Mg and Ta co-doped wurtzite AlN (16.7% and 8.33% of cation sites, respectively), biaxially strained (-2%) (0001) film, single Al36Mg8Ta4N48 SQS, coherent polarization reversal through the layered hexagonal phase | DFT-LDA (remark: the same calculation in r2SCAN+rVV10 missed its lab check; real films switch at far lower fields) | intrinsic coercive field from the path's steepest slope (forward) 38.2 MV/cm | intrinsic coercive field from the path's steepest slope (backward) 36.4 MV/cm
polar orthorhombic (Pca21) ZrO2 with La on 6.25% of the cation sites and Nb on 6.25% of the cation sites, stress-free, one quasi-random Zr28La2Nb2O64 cell, uniform polarization reversal through the tetragonal structure | DFT-LDA (remark: the same calculation in r2SCAN+rVV10 missed its lab check; probably an upper bound; real films switch at far lower fields) | intrinsic coercive field from the path's steepest slope (forward) 7.6 MV/cm | intrinsic coercive field from the path's steepest slope (backward) 8.2 MV/cm
wurtzite GaN doped with Zn on 18.8% of cation sites and charge-compensated by vacancies on 6.25% of the N sites, σ = 0, Ga39Zn9N45 SQS (one configuration), homogeneous P reversal, wurtzite → h-BN-like → inverted wurtzite | GGA-PBEsol (remark: the same calculation in r2SCAN+rVV10 missed its lab check; real films switch at far lower fields) | intrinsic coercive field from the path's steepest slope (forward) 38.6 MV/cm | intrinsic coercive field from the path's steepest slope (backward) 37.5 MV/cm
Al-doped polar orthorhombic HfO2 (Pca2₁) with Al on 6.25% of cation sites and charge-compensating vacancies on 1.56% of O sites, (001) thin film, in-plane biaxial strain -2%, one Hf30Al2O63 quasirandom supercell, homogeneous ferroelectric switching with the path passing through the tetragonal polymorph | GGA-PBEsol (remark: the same calculation in r2SCAN+rVV10 missed its lab check; real films switch at far lower fields) | intrinsic coercive field from the path's steepest slope (forward) 10.9 MV/cm | intrinsic coercive field from the path's steepest slope (backward) 8.9 MV/cm
Ca-doped polar orthorhombic Hf0.5Zr0.5O2 (Pca2₁) with Ca on 3.12% of cation sites and charge-compensating vacancies on 1.56% of O sites, (111) film with εxx = εyy = +1% in the film plane, one Zr16Hf15CaO63 SQS supercell, homogeneous reversal via space group Pbcm, O atoms traversing the cation planes | DFT-LDA (remark: the same calculation in r2SCAN+rVV10 missed its lab check; real films switch at far lower fields) | intrinsic coercive field from the path's steepest slope (forward) 19.9 MV/cm | intrinsic coercive field from the path's steepest slope (backward) 17.6 MV/cm
polar orthorhombic (Pca21) Hf0.5Zr0.5O2 with Y on 6.25% of the cation sites and F on 3.12% of the anion sites, stress-free, one quasi-random Hf15Zr15Y2O62F2 cell, uniform polarization reversal with oxygen crossing the cation planes, through Pbcm | DFT-LDA (remark: the same calculation in r2SCAN+rVV10 missed its lab check; real films switch at far lower fields) | intrinsic coercive field from the path's steepest slope (forward) 16.1 MV/cm | intrinsic coercive field from the path's steepest slope (backward) 16.1 MV/cm
Ba-doped polar orthorhombic HfO2 (Pca2₁) with Ba on 3.12% of cation sites and charge-compensating vacancies on 1.56% of O sites, (001) film with εxx = εyy = 0% in the film plane, one Hf31BaO63 SQS supercell, homogeneous reversal via space group Pbcm, O atoms traversing the cation planes | r²SCAN (remark: the same calculation in r2SCAN+rVV10 missed its lab check; real films switch at far lower fields) | intrinsic coercive field from the path's steepest slope (forward) 20.6 MV/cm | intrinsic coercive field from the path's steepest slope (backward) 19.1 MV/cm
polar orthorhombic (Pca21) ZrO2 with Ti on 6.25% of the cation sites, (001) film at -3% biaxial strain, one quasi-random Zr30Ti2O64 cell, uniform polarization reversal through the tetragonal structure | GGA-PBEsol (remark: the same calculation in r2SCAN+rVV10 missed its lab check; real films switch at far lower fields) | intrinsic coercive field from the path's steepest slope (forward) 12.6 MV/cm | intrinsic coercive field from the path's steepest slope (backward) 12.7 MV/cm
ZrO2:Ge (Pca2₁, Ge on 6.25% of cation sites), (111) film with εxx = εyy = 0% in the film plane, one Zr30Ge2O64 SQS supercell, homogeneous reversal via space group Pbcm, O atoms traversing the cation planes | r²SCAN (remark: the same calculation in r2SCAN+rVV10 missed its lab check; real films switch at far lower fields) | intrinsic coercive field from the path's steepest slope (forward) 17.3 MV/cm | intrinsic coercive field from the path's steepest slope (backward) 19.1 MV/cm
polar orthorhombic (Pca21) HfO2 with Al on 12.5% of the cation sites and compensating vacancies on 3.12% of the O sites, with the dopants filling adjacent cation planes in turn, normal to the polar phase's a axis, stress-free, Hf28Al4O62 cell, uniform polarization reversal with oxygen crossing the cation planes, through Pbcm | GGA-PBEsol (remark: the same calculation in r2SCAN+rVV10 missed its lab check; real films switch at far lower fields) | intrinsic coercive field from the path's steepest slope (forward) 17.2 MV/cm | intrinsic coercive field from the path's steepest slope (backward) 12.8 MV/cm
polar orthorhombic (Pca21) ZrO2 with Ca on 3.12% of the cation sites and Ta on 6.25% of the cation sites, stress-free, one quasi-random Zr29Ta2CaO64 cell, uniform polarization reversal with oxygen crossing the cation planes, through Pbcm | DFT-LDA (remark: the same calculation in r2SCAN+rVV10 missed its lab check; real films switch at far lower fields) | intrinsic coercive field from the path's steepest slope (forward) 15.2 MV/cm | intrinsic coercive field from the path's steepest slope (backward) 15.2 MV/cm
polar orthorhombic (Pca21) Hf0.5Zr0.5O2, (001) film with εxx = εyy = +3% in the film plane, one Hf16Zr16O64 SQS supercell, homogeneous reversal via space group Pbcm, O atoms traversing the cation planes | r²SCAN+rVV10 (remark: this method missed its lab check; real films switch at far lower fields) | intrinsic coercive field from the path's steepest slope (forward) 14.7 MV/cm | intrinsic coercive field from the path's steepest slope (backward) 14.8 MV/cm
Er-doped polar orthorhombic HfO2 (Pca2₁) with Er on 12.5% of cation sites and charge-compensating vacancies on 3.12% of O sites, stress-free cell, one SQS of composition Hf28Er4O62, uniform +P to -P reversal, polar ↔ spacer layers | r²SCAN (remark: the same calculation in r2SCAN+rVV10 missed its lab check; real films switch at far lower fields) | intrinsic coercive field from the path's steepest slope (forward) 9.9 MV/cm | intrinsic coercive field from the path's steepest slope (backward) 4.2 MV/cm
polar orthorhombic (Pca21) ZrO2, (111) film at -1% biaxial strain, uniform polarization reversal through the tetragonal structure | r²SCAN (remark: the same calculation in r2SCAN+rVV10 missed its lab check; real films switch at far lower fields) | intrinsic coercive field from the path's steepest slope (forward) 10.1 MV/cm | intrinsic coercive field from the path's steepest slope (backward) 10.0 MV/cm
Mg-doped polar orthorhombic Hf0.5Zr0.5O2 (Pca2₁) with Mg on 3.12% of cation sites and charge-compensating vacancies on 1.56% of O sites, (111) thin film, in-plane biaxial strain +1%, one Zr16Hf15MgO63 quasirandom supercell, homogeneous ferroelectric switching with the path passing through the tetragonal polymorph | DFT-LDA (remark: the same calculation in r2SCAN+rVV10 missed its lab check; the tetragonal structure is distorted; real films switch at far lower fields) | intrinsic coercive field from the path's steepest slope (forward) 10.7 MV/cm | intrinsic coercive field from the path's steepest slope (backward) 9.9 MV/cm
HfO2 (polar orthorhombic, No. 29) doped with Al on 3.12% of cation sites and F on 1.56% of anion sites, zero external stress, single Hf31AlO63F SQS cell, concerted ferroelectric switching via tetragonal geometry | r²SCAN+rVV10 (remark: this method missed its lab check; the tetragonal structure is distorted; real films switch at far lower fields) | intrinsic coercive field from the path's steepest slope (forward) 20.8 MV/cm | intrinsic coercive field from the path's steepest slope (backward) 19.8 MV/cm
Y-doped polar orthorhombic Hf0.5Zr0.5O2 (Pca2₁) with Y on 6.25% of cation sites and charge-compensating vacancies on 1.56% of O sites, film orientation (111), biaxial strain -2%, one Hf15Zr15Y2O63 SQS, switching path: uniform, polar ↔ spacer layer swap | GGA-PBEsol (remark: the same calculation in r2SCAN+rVV10 missed its lab check; real films switch at far lower fields) | intrinsic coercive field from the path's steepest slope (forward) 7.9 MV/cm | intrinsic coercive field from the path's steepest slope (backward) 6.4 MV/cm
wurtzite Al0.67Sc0.33N doped with 8.33% B on the cation sites, biaxially strained (-3%) (0001) film, single Al28Sc16B4N48 SQS, coherent polarization reversal through the layered hexagonal phase | GGA-PBEsol (remark: the same calculation in r2SCAN+rVV10 missed its lab check; real films switch at far lower fields) | intrinsic coercive field from the path's steepest slope (forward) 27.9 MV/cm | intrinsic coercive field from the path's steepest slope (backward) 26.6 MV/cm
wurtzite AlN doped with 8.33% Ga on the cation sites, σ = 0, Al44Ga4N48 SQS (one configuration), homogeneous P reversal, wurtzite → h-BN-like → inverted wurtzite | GGA-PBEsol (remark: the same calculation in r2SCAN+rVV10 missed its lab check; real films switch at far lower fields) | intrinsic coercive field from the path's steepest slope (forward) 30.3 MV/cm | intrinsic coercive field from the path's steepest slope (backward) 30.3 MV/cm
polar orthorhombic (Pca21) HfO2 with Ba on 9.38% of the cation sites and compensating vacancies on 4.69% of the O sites, stress-free, one quasi-random Hf29Ba3O61 cell, uniform polarization reversal through the tetragonal structure | GGA-PBEsol (remark: the same calculation in r2SCAN+rVV10 missed its lab check; a more distorted form of the stress-free polar phase is lower; the tetragonal structure is no minimum here, so the path may pass by others; real films switch at far lower fields) | intrinsic coercive field from the path's steepest slope (forward) 26.1 MV/cm | intrinsic coercive field from the path's steepest slope (backward) 17.8 MV/cm
wurtzite-structure AlN with an overall cation-site Sc fraction of 33.3% and the dopants placed only in every other basal plane, zero stress, Al32Sc16N48 supercell, homogeneous polarization switching via the layered hexagonal phase | r²SCAN+rVV10 (remark: this method missed its lab check; real films switch at far lower fields) | intrinsic coercive field from the path's steepest slope (forward) 16.4 MV/cm | intrinsic coercive field from the path's steepest slope (backward) 16.4 MV/cm
wurtzite AlN in which Mg replaces 4.17% of the cations and O replaces 4.17% of the anions, σ = 0, Al46Mg2N46O2 SQS (one configuration), homogeneous P reversal, wurtzite → h-BN-like → inverted wurtzite | r²SCAN (remark: the same calculation in r2SCAN+rVV10 missed its lab check; real films switch at far lower fields) | intrinsic coercive field from the path's steepest slope (forward) 29.6 MV/cm | intrinsic coercive field from the path's steepest slope (backward) 29.7 MV/cm
Ga-doped polar orthorhombic Hf0.5Zr0.5O2 (Pca2₁) with Ga on 6.25% of cation sites and charge-compensating vacancies on 1.56% of O sites, (001) thin film, in-plane biaxial strain +1%, one Hf15Zr15Ga2O63 quasirandom supercell, homogeneous ferroelectric switching with the path passing through the tetragonal polymorph | r²SCAN+rVV10 (remark: this method missed its lab check; the tetragonal structure is distorted; real films switch at far lower fields) | intrinsic coercive field from the path's steepest slope (forward) 7.8 MV/cm | intrinsic coercive field from the path's steepest slope (backward) 5.1 MV/cm
silicon-doped wurtzite GaN (18.8% of the cation sites) with 6.25% compensating cation vacancies, σ = 0, Ga36Si9N48 SQS (one configuration), homogeneous P reversal, wurtzite → h-BN-like → inverted wurtzite | GGA-PBEsol (remark: the same calculation in r2SCAN+rVV10 missed its lab check; real films switch at far lower fields) | intrinsic coercive field from the path's steepest slope (forward) 39.7 MV/cm | intrinsic coercive field from the path's steepest slope (backward) 41.3 MV/cm